optB86b-vdW run on AgInTe₂O₈ (C2/m) (remark: doubtful: it includes the strain energy of another functional's geometry) finished: E_form = -0.90 eV per atom
DFT (PBEsol) run on PdCuGa2 (P4/mmm) finished: E_form = -0.32 eV per atom